Within r2SCAN+rVV10 with dielectric-dependent hybrid r2SCAN band edges, a tetragonal MgSiAs$_{2}$(001)/tetragonal AlInAs$_{2}$(001) [zincblende (100)] stack, lattice match 2 (remark: not checked against measurements) is found to have a conduction-band edge of the film above that of the substrate of 0.17 eV.
Within r2SCAN + SOC, hole carriers in C1 Si1 (No. 156) is found to have a thermoelectric power at 900 K and a carrier density of 1e+19 cm⁻³ of 544 uV/K and a thermoelectric power at 900 K and a carrier density of 1e+20 cm⁻³ of 347 uV/K.